Computed values

We ran DFT-r2SCAN on WNb₂ (space group No. 69) and found that its absorption of a small sphere in water (400 to 700 nm) is 12 μm²/μm³ and its absorption of a small sphere in water (700 to 1350 nm) is 4.4 μm²/μm³.

We ran DFT-r2SCAN on IrRhSc₂ (space group No. 123) and found that its absorption of a small sphere in water (400 to 700 nm) is 24 μm²/μm³ and its absorption of a small sphere in water (700 to 1350 nm) is 4.2 μm²/μm³.

When BiCu₂Pd₈ (space group No. 12) is calculated with DFT-r2SCAN, the absorption of a small sphere in water (400 to 700 nm) is 17 μm²/μm³ and the absorption of a small sphere in water (700 to 1350 nm) is 4.0 μm²/μm³.

We ran DFT-r2SCAN on LaIr4Si2 (space group P42/mnm) and found that its absorption of a small sphere in water (400 to 700 nm) is 11 μm²/μm³ and its absorption of a small sphere in water (700 to 1350 nm) is 3.8 μm²/μm³.

We ran DFT-r2SCAN on nisbite (NiSb₂) and found that its absorption of a small sphere in water (400 to 700 nm) is 9.7 μm²/μm³ and its absorption of a small sphere in water (700 to 1350 nm) is 3.8 μm²/μm³.

We ran DFT-r2SCAN on Zr3RhAl3 (space group Cmcm) and found that its absorption of a small sphere in water (400 to 700 nm) is 17 μm²/μm³ and its absorption of a small sphere in water (700 to 1350 nm) is 5.4 μm²/μm³.

We ran DFT-r2SCAN on ZnPd₄Ba₂Ge₃ (space group No. 115) and found that its absorption of a small sphere in water (400 to 700 nm) is 32 μm²/μm³ and its absorption of a small sphere in water (700 to 1350 nm) is 6.0 μm²/μm³.

When ordered PdGa₀.₇₅Al₀.₂₅ (space group No. 146) is calculated with DFT-r2SCAN, the absorption of a small sphere in water (400 to 700 nm) is 15 μm²/μm³ and the absorption of a small sphere in water (700 to 1350 nm) is 5.8 μm²/μm³.

We ran DFT-r2SCAN on SnAu₂Cu₂ (space group No. 127) and found that its absorption of a small sphere in water (400 to 700 nm) is 15 μm²/μm³ and its absorption of a small sphere in water (700 to 1350 nm) is 2.3 μm²/μm³.

We ran DFT-r2SCAN on FeMgP (space group No. 129) and found that its absorption of a small sphere in water (400 to 700 nm) is 11 μm²/μm³ and its absorption of a small sphere in water (700 to 1350 nm) is 2.5 μm²/μm³.

We ran DFT-r2SCAN on PdNiLa₂ (space group No. 38) and found that its absorption of a small sphere in water (400 to 700 nm) is 18 μm²/μm³ and its absorption of a small sphere in water (700 to 1350 nm) is 6.0 μm²/μm³.

We ran DFT-r2SCAN on SnAgLa₂ (space group No. 123) and found that its absorption of a small sphere in water (400 to 700 nm) is 19 μm²/μm³ and its absorption of a small sphere in water (700 to 1350 nm) is 5.7 μm²/μm³.

We ran DFT-r2SCAN on ErCo2Si2 (space group I4/mmm) and found that its absorption of a small sphere in water (400 to 700 nm) is 18 μm²/μm³ and its absorption of a small sphere in water (700 to 1350 nm) is 6.7 μm²/μm³.

We ran DFT-r2SCAN on Cr₂GeC MAX phase and found that its absorption of a small sphere in water (400 to 700 nm) is 12 μm²/μm³ and its absorption of a small sphere in water (700 to 1350 nm) is 4.6 μm²/μm³.

We ran DFT-r2SCAN on AuVSc₂N (space group No. 123) and found that its absorption of a small sphere in water (400 to 700 nm) is 19 μm²/μm³ and its absorption of a small sphere in water (700 to 1350 nm) is 5.3 μm²/μm³.

When GaAu₂AgCa (space group No. 119) is calculated with DFT-r2SCAN, the absorption of a small sphere in water (400 to 700 nm) is 31 μm²/μm³ and the absorption of a small sphere in water (700 to 1350 nm) is 4.3 μm²/μm³.

We ran DFT-r2SCAN on Al₁₂Sr (space group No. 139) and found that its absorption of a small sphere in water (400 to 700 nm) is 4.5 μm²/μm³ and its absorption of a small sphere in water (700 to 1350 nm) is 1.4 μm²/μm³.

We ran DFT-r2SCAN on ordered Hf₀.₇₅Ti₀.₂₅ (space group No. 44) and found that its absorption of a small sphere in water (400 to 700 nm) is 12 μm²/μm³ and its absorption of a small sphere in water (700 to 1350 nm) is 4.2 μm²/μm³.

We ran DFT-r2SCAN on AlCa₂SrO (space group No. 123) and found that its absorption of a small sphere in water (400 to 700 nm) is 18 μm²/μm³ and its absorption of a small sphere in water (700 to 1350 nm) is 13 μm²/μm³.

When CuPdTaTi (space group No. 99) is calculated with DFT-r2SCAN, the absorption of a small sphere in water (400 to 700 nm) is 12 μm²/μm³ and the absorption of a small sphere in water (700 to 1350 nm) is 3.7 μm²/μm³.

When GaCuPd₆ (space group No. 123) is calculated with DFT-r2SCAN, the absorption of a small sphere in water (400 to 700 nm) is 19 μm²/μm³ and the absorption of a small sphere in water (700 to 1350 nm) is 4.3 μm²/μm³.

When Zn₂AgHf (space group No. 63) is calculated with DFT-r2SCAN, the absorption of a small sphere in water (400 to 700 nm) is 17 μm²/μm³ and the absorption of a small sphere in water (700 to 1350 nm) is 5.2 μm²/μm³.

When InPd₃Zr₂ (space group No. 164) is calculated with DFT-r2SCAN, the absorption of a small sphere in water (400 to 700 nm) is 17 μm²/μm³ and the absorption of a small sphere in water (700 to 1350 nm) is 7.2 μm²/μm³.

We ran DFT-r2SCAN on Au₆Ba₂Ge (space group No. 164) and found that its absorption of a small sphere in water (400 to 700 nm) is 23 μm²/μm³ and its absorption of a small sphere in water (700 to 1350 nm) is 6.0 μm²/μm³.

We ran DFT-r2SCAN on Zn₂CuPd₃ (space group No. 123) and found that its absorption of a small sphere in water (400 to 700 nm) is 21 μm²/μm³ and its absorption of a small sphere in water (700 to 1350 nm) is 5.4 μm²/μm³.

When AlTa (space group No. 11) is calculated with DFT-r2SCAN, the absorption of a small sphere in water (400 to 700 nm) is 11 μm²/μm³ and the absorption of a small sphere in water (700 to 1350 nm) is 4.8 μm²/μm³.

We ran r2SCAN+rVV10 on BaN (space group C2/m) and found that its absorption of a small sphere in water (400 to 700 nm) is 27 μm²/μm³ and its absorption of a small sphere in water (700 to 1350 nm) is 20 μm²/μm³.

When In₃Ir₂Sr₃ (space group No. 12) is calculated with DFT-r2SCAN, the absorption of a small sphere in water (400 to 700 nm) is 25 μm²/μm³ and the absorption of a small sphere in water (700 to 1350 nm) is 6.6 μm²/μm³.

We ran DFT-r2SCAN on Zn₃Pd₂Hf₂ (space group No. 12) and found that its absorption of a small sphere in water (400 to 700 nm) is 19 μm²/μm³ and its absorption of a small sphere in water (700 to 1350 nm) is 5.0 μm²/μm³.

When GaZn₅Ag₄ (space group No. 123) is calculated with DFT-r2SCAN, the absorption of a small sphere in water (400 to 700 nm) is 8.4 μm²/μm³ and the absorption of a small sphere in water (700 to 1350 nm) is 1.5 μm²/μm³.

We ran DFT-r2SCAN on GaCu₆Si (space group No. 187) and found that its absorption of a small sphere in water (400 to 700 nm) is 23 μm²/μm³ and its absorption of a small sphere in water (700 to 1350 nm) is 2.1 μm²/μm³.

We ran DFT-r2SCAN on SmRuSi (space group P4/nmm) and found that its absorption of a small sphere in water (400 to 700 nm) is 17 μm²/μm³ and its absorption of a small sphere in water (700 to 1350 nm) is 7.1 μm²/μm³.